* Al5Sb3Se3 (Pmm2), +2.4% uniaxial strain along [010], other dimensions held: GGA-PBEsol hole conductivity effective mass (directional harmonic mean) 0.255 m_0, ΔE vs. the undeformed cell 3.680 meV per atom, uniaxial stress (tension positive) 1.762 GPa
* CsTiSe2 (C2/c), -3% biaxial strain in the (100) plane, other dimensions held: r2SCAN meta-GGA (remark: doubtful) hole conductivity effective mass (directional harmonic mean) 4.208 m_0